First-principles data

C3H9ClSi (P21/m), +1.8% shear strain between [001] and [010]; r²SCAN (remark: doubtful); hole mass (harmonic mean over directions) 2.128 m_e